| crystal | system | theory | remark | result |
|---|---|---|---|---|
| otherwise H-covered Si(001)-2×1 | band of the Si-Cl stretch of Cl bonded to Si (mixed with the motion of the slab's own bonds; one mode per cell) at the reacting site after the step BCl3(g) → BCl2* + Cl* (at the two atoms of one dimer (bare Si and bare Si)), 2.4 nm² cell | DFT-PBEsol | the product may have lower forms | mean length of the stretching bonds 2.087 Å |
| bare β-Ga2O3(010) | top Ga atom (originally bonded to 3 O) carrying 2 acac (the surface has 2 H on its O atoms), 1.37 nm² cell | r2SCAN+rVV10 | a state may be metastable; crowded by its periodic images; the surface is metastable, as it has a lower form | Bader charge of the Ga atom 2.05 e; total Bader charge of the ligands -1.35 e; outward displacement of the Ga atom 1.76 Å; length of the Ga atom's shortest bond to the surface 1.90 Å; number of the Ga atom's remaining bonds to the surface 2 |
| amorphous InGaO_x (In/Ga = 1/5) | O atom (bonded to 2 Ga; to 3 Ga without the defect; 1.82 Å from the defect) at an O vacancy (charge 0; the missing O was bonded to 3 Ga; nearest metals Ga at 1.5 Å, Ga at 1.8 Å, Ga at 2.1 Å, Ga at 3.2 Å and Ga at 3.5 Å) | LAK on r2SCAN geometries | such values missed their lab check; a learned potential made the glass | quadrupole coupling C_Q of ¹⁷O -6.47 MHz |
| wurtzite AlN doped with 16.7% Gd on the cation sites | zero pressure, one Al₄₀Gd₈N₄₈ SQS, single-domain state | DFT-PBEsol | not checked against measurements | elastic constant C11 293 GPa; elastic constant C12 132 GPa; elastic constant C13 114 GPa; elastic constant C33 276 GPa; elastic constant C44 85 GPa |
| wurtzite GaN co-doped with Li (12.5% of cation sites) and Hf (25% of cation sites) | zero pressure, one Ga₃₀Hf₁₂Li₆N₄₈ SQS, single-domain state | DFT (LDA) | not checked against measurements | piezoelectric constant e33 2.88 C/m²; piezoelectric constant e31 -0.57 C/m²; piezoelectric constant e15 -0.22 C/m²; piezoelectric constant e31,f of a clamped film -2.47 C/m² |
| bare Cu(111) | reaction benzotriazole → C6H5N3* (with its ring open), 0.88 nm² cell, gas at 10 Pa | transition-state theory on r2SCAN+rVV10 | this method missed its lab check on sticking probabilities; the product can fall back, so it assumes a further step that takes 1 s; with estimated vibrations | log10 of the net rate per site in s⁻¹, ignoring competing reactions (150 °C) -3.2; log10 of the net rate per site in s⁻¹, ignoring competing reactions (250 °C) -5.1; log10 of the net rate per site in s⁻¹, ignoring competing reactions (350 °C) -6.4; log10 of the net rate per site in s⁻¹, ignoring competing reactions (450 °C) -7.4 |
| monoclinic (P21/c) HfO2 with Al on 12.5% of the cation sites and F on 6.25% of the anion sites | stress-free, one quasi-random Hf28Al4O60F4 cell | DFT (LDA) | - | mean static permittivity (at fixed strain) 16.8; lowest principal static permittivity (at fixed strain) 14.2; middle principal static permittivity (at fixed strain) 17.4; highest principal static permittivity (at fixed strain) 18.8 |
| amorphous In-Ga-Zn oxide (In:Ga:Zn = 10:1:1) | O atom (bonded to 3 In and 1 Zn at 2.01 to 2.16 Å), defect-free, quenched sample 1 | r2SCAN with semicore states | such values missed their lab check; a learned potential made the glass | quadrupole coupling C_Q of ¹⁷O 3.08 MHz |